| crystal | space group | case | method | remark | result |
|---|---|---|---|---|---|
| Cu$_2$MgO$_4$ | No. 141 | (103) facet | r²SCAN | - | specific surface energy 1.07 J m⁻² |
| SnSe5 | C2/m | - | r²SCAN | - | electronic part of the relative permittivity at the r²SCAN level 14.94 |
| Sr8Ca15ZnSb16 | Cm | - | HSEsol | - | density 3.94 g cm⁻³; decomposition energy ΔE$_d$ (compound minus competing phases) 18 meV/atom |
| Ba$_8$Ca$_8$Mo$_7$O$_{48}$SeSr$_8$ | No. 216 | - | r²SCAN | - | net magnetization 0.00 Bohr magnetons per atom |
| Be$_{16}$BiGe$_8$P$_{31}$Si$_8$ | No. 1 | - | r²SCANh | - | net magnetization 0.00 Bohr magnetons per atom |
| CdRb$_2$SnTe$_4$ | No. 121 | - | r²SCAN | - | incompressibility 17 GPa |
| SrPd6Ga4 | P-6m2 | (10-10) surface | r²SCAN | - | specific surface energy 1.25 J m⁻² |
| Ag8Hg3Ge4MoO16 | C2 | (021) surface | r²SCAN | perhaps lowered by a distortion | specific surface energy 0.30 J m⁻² |